Compound & Space group & System & Functional & Remark & Electric quadrupole interaction constant eQV_zz/h of O-17 [MHz] \\
\hline
HfZrO4 & Pc & F on O's site next to W on Hf's site, polar orthorhombic phase, Hf and Zr in alternate (001) planes, charge 0, spin 3/2, on the O site with 2 Hf and 1 Zr at a mean 2.11 Å, about C1 symmetry, nucleus: O with 2 Zr at 2.01 to 2.14 Å and 1 W at 2.06 Å, 2.06 Å from the atom with the most spin & r2SCAN on HSE06 geometries & the sign means little, as η is near 1 & -2.10 \\
monoclinic HfO$_{2}$ & P2$_{1}$/c, No. 14 & Y replacing Hf paired with Cu in an interstitial position, charge +1, spin 1/2, about C1 symmetry, nucleus: O with 1 Cu at 1.90 Å, 2 Hf at 2.13 to 2.14 Å and 1 Y at 2.30 Å, 1.9 Å from the atom with the most spin & DD-PBE0 on HSE06 geometries & the sign means little, as η is near 1 & -3.99 \\